DFT results

## monoclinic Sn$_2$Ge$_2$SeS$_2$Te (space group Pm), Pm ordering, 67% unlike pairs
GGA-PBEsol results
lattice constant a: 4.525 angstrom
lattice constant b: 3.950 angstrom
length of lattice vector c: 10.88 angstrom
crystal density: 5.579 g/cc
mean nearest-neighbour (NN) spacing: 2.577 angstrom

## monoclinic Ge$_6$SSe$_2$Te$_3$ (space group C2), -0.5% equibiaxial strain in (001)
GGA-PBE results
lattice constant a: 7.053 angstrom
lattice constant b: 12.88 angstrom
length of lattice vector c: 7.120 angstrom
crystal density: 5.523 g/cc
mean nearest-neighbour (NN) spacing: 2.669 angstrom
minimum distance from Ge to its nearest neighbors: 2.476 angstrom